Within RPBE, Mo substituting for Al at the Σ5 (310)[001] symmetric tilt grain boundary in CsCl-type NiAl (1.29 solute atoms per nm²) (remark: not checked against measurements) is found to have an energy of segregation from the same kind of site in bulk NiAl to the most stable site (negative if bound) of -0.36 eV.